Computed values

Calculations on Na₂Pb₂O₃ [#199] with r²SCAN with spin-orbit coupling yield a Rashba coupling strength αR at the bottom of the conduction band in r2SCAN of 1.53 eV Å, a r²SCAN single-axis weight of the spin polarisation at the bottom of the conduction band of 33 %, an overall single-axis fraction of the CBM spin texture (r2SCAN) of 33 % and a valley splitting Δv of the valence band edge at the r²SCAN level of 0.000 meV.